First-principles data

When Ba<sub>2</sub>In<sub>2</sub>O<sub>5</sub> (space group Ima2, No. 46) (+2% uniaxial strain along [100], other dimensions held) is calculated with PBEsol, the m<sub>e</sub>* is 0.24 m_e.

When zinc-blende GaSb (space group F-43m) is calculated with r2SCAN, the volume per atom is 28.8 Å³/atom.

We ran PBEsol on BiSb3SeTe5 (space group Imm2) (-0.75% biaxial strain in the (001) plane) and found that its distance from Bi to its farthest first-shell neighbor is 3.156 Å and its strain along the (001) plane normal is 0.865 %.

When GeSi<sub>5</sub> (space group Imm2, No. 44) (+1% uniaxial strain along [001]) is calculated with CHGNet 0.3.0 (machine-learned potential), the lowest ω<sub>opt</sub>(Γ) (< 0 if imaginary) is 117.3 cm^-1.